crystal, system, method, calculated Eg^dir [eV]
orthorhombic LaTaO4, -3% [100] uniaxial strain, HSE06 hybrid DFT, 5.365